Q: What does PBEsol ΔSCF on r2SCAN+rVV10 geometries give for a surface Mo atom (bonded to 2 O and 10 Mo, and to N of the adsorbate; 1.1 Å below the adsorbate-free surface's top heavy atom) beside intact adsorbed Hf(NMe2)4 on Mo(110)-(2×1)-O (θ = 1/2, 3-fold hollow sites) (coverage 0.89 × 10¹⁴ cm⁻²) (remark: its lab check passed, but had no case like this; partly dissociated, with a bond stretched by over 18%; at best metastable, as a reacted form is lower)?
A: The Fermi-referenced Mo 3d5/2 XPS binding energy calibrated to a single measured peak is 228.33 eV and the Mo 3d5/2 binding energy shift relative to the substrate peak is 0.43 eV.